DFT results

FeP2O7 in P21/m by r2SCAN+U → rms displacement of O along the a axis at 298 K 0.126 Å, rms displacement of O along the b axis at 298 K 0.139 Å, r.m.s. amplitude of thermal vibration of O along the c-axis at T = 298 K 0.121 Å
BeZnTe2 in Pmn21, free carriers (electrons) by r2SCAN + SOC → thermopower at 900 K for a doping level of 1e+18 cm⁻³ -667 uV/K, thermopower at 900 K for a doping level of 1e+19 cm⁻³ -470 uV/K, thermopower at 900 K for a doping level of 1e+20 cm⁻³ -284 uV/K, thermopower at 900 K for a doping level of 1e+21 cm⁻³ -141 uV/K